Simulation summary

Compound, Symmetry, Functional, Largest squared electromechanical coupling factor for thickness-shear vibration [%], "Maximum e_31,f of a clamped film [C/m²]", Maximum energy harvesting figure of merit [GPa]
CdSb2, I4_122, r2SCAN+rVV10 and r2SCAN, 0.2, 0.19, 0.1
GeTe2, I-42d, r2SCAN+rVV10 and r2SCAN, 0.4, 0.15, 0.2
Ba2ZnHfS5, Cmc2_1, r2SCAN+rVV10 and r2SCAN, 0.3, 0.19, 0.3
AgIn5S8, F-43m, DFT (r2SCAN), 0.5, 0.15, 0.19
RhGeS, P2_1, DFT (r2SCAN), 0.0, 0.15, 0.1
Ca3Ga3SbSi2O14, P321, DFT (r2SCAN), 6.5, 1.47, 11.8
HfP2S6, R3, r2SCAN+rVV10 and r2SCAN, 0.1, 0.07, 0.05
BSeF, R3m, r2SCAN+rVV10 and r2SCAN, 7.5, 0.46, 3.7
ordered AlSb0.5P0.5, P-4m2, r2SCAN+rVV10 and r2SCAN, 0.1, 0.07, 0.05
ordered Mg0.5Cd0.5Te, Pm, r2SCAN+rVV10 and r2SCAN, 0.3, 0.07, 0.08
SrBr2·6H2O, P321, r2SCAN+rVV10 and r2SCAN, 0.1, 0.04, 0.03
CdGaPS, R3m, DFT (r2SCAN), 0.3, 0.13, 0.2
BiScSe3, R3m, r2SCAN+rVV10 and r2SCAN, 5.0, 0.79, 2.0
Ge2B2O5, P1, DFT (r2SCAN), 5.5, 0.56, 3.3
ZnGa2Te2Se2, P1, r2SCAN+rVV10 and r2SCAN, 0.3, 0.08, 0.07
Al2VO(BO3)2, R32, r2SCAN+U and HSE06, 0.9, 0.24, 1.2
zincblende gallium(III) nitride, F-43m, DFT (r2SCAN), 0.9, 0.36, 1.4
MgGaAlO4, P4_122, DFT (r2SCAN), 0.0, 0.00, 0
Sm3AgSiS7, P6_3, DFT (r2SCAN), 3.9, 0.69, 3.3
ZnBe3O4, I-42m, DFT (r2SCAN), 0.7, 0.30, 1.3
Al2SiS, I-42d, DFT (r2SCAN), 0.7, 0.18, 0.3
Ag2InGaTe2Se2, C2, r2SCAN+rVV10 and r2SCAN, 2.8, 0.26, 0.6
Zn2PtO4, P4_322, DFT (r2SCAN), 0.0, 0.02, 0
kurgantaite SrCaB5O9Cl·H2O, -, DFT (r2SCAN), 11.9, 1.90, 24.2
ordered In0.5Al0.5N, I-42d, DFT (r2SCAN), 3.1, 0.63, 4.2
BiSiF7, P2_1, DFT (r2SCAN), 3.6, 0.24, 0.57
Ca2CoWO6, R3, r2SCAN+U and HSE06, 17.6, 2.27, 10.2
Rb2PbO3, Cmc2_1, DFT (r2SCAN), 7.9, 0.66, 4.0
TlV5S8, Cm, r2SCAN and HSE06, 1.0, 0.29, 0.46
AgCuAl2Te4, I-4, r2SCAN+rVV10 and r2SCAN, 0.1, 0.05, 0
SrAg2GeS4, I222, DFT (r2SCAN), 0.9, 0.17, 0.26
ordered CdSe0.25S0.75, Pmn2_1, r2SCAN+rVV10 and r2SCAN, 5.7, 0.47, 2.6